GdMg4Au4 (I4/mmm, no. 139) was studied in r2SCAN, where its shear modulus μ equals 27 GPa and its modulus of elasticity equals 73 GPa.

CsYbCl3 (Imma, no. 74) was studied in PBE, where its formation enthalpy equals -2.2 eV atom⁻¹.

Within r²SCAN+rVV10, HgAuI3 (I-42d) (no spin) is found to have a volume per atom of 38 Å^3/atom.

RbTl2I3 (Fmmm, no. 69) was studied in PBE, where its volume per atom equals 74 Å^3/atom.

CoMnF6 (R-3, no. 148) was studied in r²SCAN+U fit to orders, mean field, where its mean-field T_C from exchange constants fitted to the energies of magnetic configurations equals 31 K.

Li2NiHfO4 (I-4m2, no. 119) was studied in r2SCAN, where its largest local moment equals 1.58 μB, its magnetization equals 0.00 T and its energy gain of the FM state over the most stable alternative spin configuration equals -131 meV per magnetic atom.

LuTaOs2 (Fm-3m) was studied in r2SCAN, where its ρ equals 18.11 g/cm³, its signed distance to the hull of all other phases (positive above) equals 45 meV per atom, its E_coh equals 7.56 eV atom⁻¹ and its DOS(E_F) equals 0.11 per eV per atom.

Within r2SCAN, CsFeS2 (Immm, no. 71) is found to have a ρ of 3.54 g/cm³, a signed distance to the hull of all other phases (positive above) of -72 meV per atom and an E_coh of 3.91 eV atom⁻¹. Experiment gives it a density of 3.64 g/cm³ (X-ray density, X-ray diffraction).

KNa3Pt2As4 (Amm2, no. 38) was studied in r2SCAN, where its magnetic moment per atom equals 0.0 μB/atom.

HfNiGa (P-6m2, no. 187) was studied in PBE, where its formation enthalpy equals -0.5 eV atom⁻¹.

Within r2SCAN, Ba4Mo13O14N7 (R-3m, no. 166) is found to have a ρ of 7.42 g/cm³, an E_coh of 5.79 eV atom⁻¹ and a DOS(E_F) of 0.19 per eV per atom.

Zr2NCl2 (R-3m, no. 166) was studied in r²SCAN+rVV10, where its magnetic moment per atom equals 0.0 μB/atom.